Calculated properties

With r²SCAN, we obtain for Ga on Al's site next to interstitial H in α-Al2O3 (space group R-3c) (charge +1, C1 symmetry, local vibrational mode: the 2nd highest of 3, a bend or wag of H across its bond to O) a harmonic wavenumber of 1271 cm-1 and a harmonic wavenumber (D in place of the defect's H) of 935 cm-1.
Calculations on the band of the symmetric N-H stretch of hydrogen-bonded NH2 bonded to Si (one mode per cell) at the reacting site before the step N-MoF5* + N2H4 → N-MoF4(NHNH2)* + HF (earlier: MoF6 binds at N-H and loses F as HF; one surface proton had also moved) on β-Si3N4(0001) with 6.0 NH2 and 6.0 NH per nm² (1.5 nm² cell) with rev-vdW-DF2 (remark: such values missed their lab check in r2SCAN+rVV10) yield a harmonic wavenumber of 3382 cm-1.
Calculations on the band of the symmetric Ge-H stretch of GeH3 bonded to Ge (one mode per cell) at the reacting site before the step GeH3* → GeH* + H2(g) (at the two atoms of one dimer (Ge-GeH3 and Ge-H)) on Si (001) (2×1 phase, H-capped elsewhere) (2.4 nm² cell) with rev-vdW-DF2 yield a harmonic wavenumber of 2042 cm-1.
Calculations on the band of the antisymmetric N-H stretch of hydrogen-bonded NH2 bonded to Si (one mode per cell) at the reacting site after the step N-H* + Hf(NEtMe)4 → N-Hf(NEtMe)3* + HNEtMe on NH₂-terminated α-cristobalite SiO₂(101) (4.9 NH₂/nm²) (1.6 nm² cell) with r²SCAN+rVV10 (remark: such values missed their lab check in r2SCAN+rVV10; one of several forms of this termination; the product may have lower forms) yield a harmonic wavenumber of 3522 cm-1 and a harmonic wavenumber with D in place of H of 2602 cm-1.
With r²SCAN+rVV10, we obtain for a gain peak (mostly the O-H stretch of hydrogen-bonded OH bonded to two Hf; the lower in wavenumber of 2 such) in the infrared difference spectrum (after less before, reacting groups only, field normal to the surface, 20 cm-1 line width) of the step O-H* + MoO2Cl2 → O-MoO2Cl* + HCl on hydroxylated monoclinic HfO₂(1̄11) slab carrying 2.3 bridging and 2.3 terminal OH groups per square nanometer (1.3 nm² cell) (remark: such values missed their lab check in r2SCAN+rVV10; the product may have lower forms) a harmonic wavenumber of 3248 cm-1.
With r²SCAN, we obtain for the (N_O–Hᵢ) defect complex in beta-Ga₂O₃ (space group C2/m) (charge 0, at a 3-fold site of O, Cs symmetry, local vibrational mode: the highest of 3, mainly a stretch of N-H) a harmonic wavenumber of 3205 cm-1, a harmonic wavenumber (D in place of the defect's H) of 2338 cm-1 and a harmonic wavenumber (¹⁵N in place of ¹⁴N at the defect's N) of 3198 cm-1.
With r²SCAN, we obtain for the (V_Zn–Hᵢ) defect complex in wurtzite ZnO (charge -1, Cs symmetry, local vibrational mode: the 3rd highest of 5 found about its light atoms, a bend or wag of H across its bond to O) (remark: further local modes may be missing) a harmonic wavenumber of 875 cm-1, a harmonic wavenumber (D in place of the defect's H) of 655 cm-1 and a harmonic wavenumber (¹⁸O in place of ¹⁶O at an O 0.98 Å from the defect's H) of 871 cm-1.
Calculations on the band of the antisymmetric C-H stretch of CH3 bonded to N (the higher in wavenumber of 2 such; 3 modes per cell) at the reacting site after the step O-H* + Hf(NMe2)4 → O-Hf(NMe2)3* + HNMe2 on Ge(100)-(2×1), with one OH and one H on each dimer, and every OH on the same side of the row (1.3 nm² cell) with r²SCAN+rVV10 (remark: the product may have lower forms) yield a harmonic wavenumber (intensity-weighted mean) of 3076 cm-1, an anharmonic wavenumber (Morse estimate) of 2942 cm-1 and a harmonic wavenumber with D in place of H of 2276 cm-1.
With rev-vdW-DF2, we obtain for the band of the antisymmetric Ru-N stretch of NH bonded to N and two Ru (mixed with the skeletal bend at NH bonded to N and two Ru; one mode per cell) at the reacting site after the step N2H4 → NHNH2* + H* (N2H4 dissociates at a bond to H) on bare Ru(0001) (1.0 nm² cell) (remark: such values missed their lab check in r2SCAN+rVV10; the product may have lower forms) a harmonic wavenumber of 350 cm-1.
Calculations on C on Si's site next to C on Si's site in 4H-SiC (space group P63mc) (4H polytype, charge +2, C1 symmetry, local vibrational mode: the 4th highest of 4 found about its light atoms, mostly of atoms other than the defect's C and C, in a phonon gap) with r²SCAN (remark: its lab check passed, but had no case like this; the structure may be metastable in r2SCAN; the structure changed as it relaxed; further local modes may be missing) yield a harmonic wavenumber of 676 cm-1 and a harmonic wavenumber (¹³C in place of ¹²C at a C 1.84 Å from the defect's C) of 664 cm-1.
With HSE06 at r²SCAN's lattice, we obtain for the (Y_Zr–Hᵢ) defect complex in ordered Hf₀.₅Zr₀.₅O₂ (space group Pc) (polar orthorhombic phase, Hf and Zr in alternate (001) planes, charge -2, C1 symmetry, local vibrational mode: the 2nd highest of 3) a harmonic wavenumber (96-site cell, one k-point) of 1264 cm-1.